Calculated properties

With DFT (LDA), we obtain for triclinic C<sub>8</sub>H<sub>16</sub>N<sub>2</sub>O<sub>8</sub>S<sub>2</sub> in P-1, no. 2 (uniaxial [001] strain of -1.5%) a theoretical smallest direct gap of 3.057 eV. Calculations on hexagonal MgZrTe<sub>2</sub> in P6<sub>3</sub>/mmc, no. 194 with TM (remark: doubtful: the gap is so narrow that the bands may be inverted) yield a hole conductivity effective mass (directional harmonic mean) of 0.688 m₀.